Calculated properties

1. O-deficient orthorhombic Pca2_1 ZrO<sub>2</sub> with uncompensated vacancies on 1.56% of the O sites, σ = 0, Zr<sub>32</sub>O<sub>63</sub> cell, lowest unconstrained +P → −P path found for 32 f.u.: r2SCAN+rVV10 transition-state cell volume normalised by the number of cation sites 33.93 Å^3, calculated energy gap (at the transition state) 1.60 eV
2. dimerized Si(100) slab (2×1 reconstruction, one terminal H per dimer atom), band of the rock of CH2 bonded to C and Si (mixed with the symmetric Si-O stretch of O bonded to C and Si; 2 modes per cell) at the reacting site after the step Si-H* + Si(nPr)(OMe)3 → Si-Si(nPr)(OMe)2* + MeOH, 1.2 nm² per periodic cell: PBEsol (remark: the product may have lower forms) intensity-weighted centroid of the harmonic frequencies 676 cm⁻¹